Computed values

[r²SCAN] amorphous InGaZnO4 (cooled at 3 K/ps), In atom (bonded to 5 O; 2.57 Å from the defect) at interstitial H (charge -1; as a hydroxyl; nearest metals In at 2.5 Å, Zn at 2.6 Å, In at 2.6 Å, Ga at 2.8 Å and Zn at 2.8 Å) (remark: not checked against measurements; a learned potential made the glass; it may ionize in a larger cell; metals trap two of the electrons, and in HSE06 such forms are almost never as stable as charge +1; without the cell's charged background, about 0.2 eV higher per unit of positive charge; with the core hole its sign may differ): initial-state ΔBE(In 1s) vs. the In mean in the defect-free film = 0.26 eV, initial-state contribution to the In 1s binding energy shift, referenced to the same atom with no defect present = 0.49 eV
[r²SCAN] amorphous indium gallium zinc oxide with an atomic ratio of In:Ga:Zn = 2:1:3, In atom (bonded to 6 O; 2.56 Å from the defect) at interstitial H (charge +1; as a hydroxyl; nearest metals In at 2.3 Å, Zn at 2.5 Å, In at 2.6 Å, Zn at 3.0 Å and In at 3.1 Å) (remark: not checked against measurements; a learned potential made the glass; without the cell's charged background, about 0.2 eV higher per unit of positive charge; with the core hole its sign may differ): initial-state ΔBE(In 1s) vs. the In mean in the defect-free film = -0.73 eV, initial-state contribution to the In 1s binding energy shift, referenced to the same atom with no defect present = -0.05 eV
[r²SCAN] amorphous indium gallium zinc oxide with an atomic ratio of In:Ga:Zn = 2:1:1, In atom (bonded to 6 O; 3.79 Å from the defect) at an O vacancy holding two H (charge 0; as two H on metals; the missing O was bonded to 2 Ga and 1 Zn; nearest metals Ga at 1.9 Å, Zn at 1.9 Å, Ga at 2.2 Å, Ga at 2.8 Å and In at 3.6 Å) (remark: not checked against measurements; a learned potential made the glass; includes a lasting rearrangement of the glass; with the core hole its sign may differ): initial-state ΔBE(In 1s) vs. the In mean in the defect-free film = -0.20 eV, initial-state contribution to the In 1s binding energy shift, referenced to the same atom with no defect present = 0.08 eV
[r²SCAN] a-InZnO (In:Zn = 5:1), In atom (bonded to 4 O; to 6 O without the defect; 2.79 Å from the defect) at an O vacancy holding one H (charge +1; as H on metal; the missing O was bonded to 3 In and 1 Zn; nearest metals In at 2.0 Å, Zn at 2.5 Å, In at 2.6 Å, In at 2.8 Å and In at 3.0 Å) (remark: not checked against measurements; a learned potential made the glass; without the cell's charged background, about 0.2 eV higher per unit of positive charge; with the core hole its sign may differ): initial-state ΔBE(In 1s) vs. the In mean in the defect-free film = 0.72 eV, initial-state contribution to the In 1s binding energy shift, referenced to the same atom with no defect present = 0.37 eV